- monoclinic Hf0.5Zr0.5O2, space group P21/c, with In on 12.5% and Ta on 12.5% of cation sites, fully relaxed, single Hf12Zr12In4Ta4O64 SQS: HSE06 (remark: not checked against measurements) min(apc, bpc, cpc) 5.129 Å, intermediate pseudo-cubic cell parameter 5.167 Å, maximum pseudocubic lattice parameter 5.317 Å
- antipolar Pbca HfO2 doped with 50 cat.% Zr that successively fills adjacent cation planes perpendicular to the b axis of the polar phase, relaxed lattice, Hf16Zr16O64 simulation cell: r2SCAN min(apc, bpc, cpc) 5.026 Å, intermediate pseudo-cubic cell parameter 5.080 Å, maximum pseudocubic lattice parameter 5.249 Å